| Formula | Space group | Case | Method | Remark | Smallest-magnitude principal value of the ¹¹⁹Sn hyperfine tensor [MHz] | ¹¹⁹Sn HFC tensor principal value (second largest in magnitude) [MHz] | A(¹¹⁹Sn) principal value (largest in magnitude) [MHz] |
|---|---|---|---|---|---|---|---|
| rutile SnO2 | P42/mnm | vacancy of O next to a vacancy of Sn, charge -1, spin 1/2, about C1 symmetry, nucleus: Sn with 6 O at 2.02 to 2.08 Å, 2.07 Å from the atom with the most spin | hybrid DFT (HSE06) | the isotropic part lacks core polarization | 223 | 231 | 243 |